Computed values

tungsten (space group Im-3m), randomly placed I atoms on W sites, 6.0 per 100 lattice sites
functional: PBEsol
smallest nearest-neighbour separation between iodine atoms: 3.03 Å
shortest I–W distance: 2.58 Å
smallest nearest-neighbour separation between tungsten atoms: 2.62 Å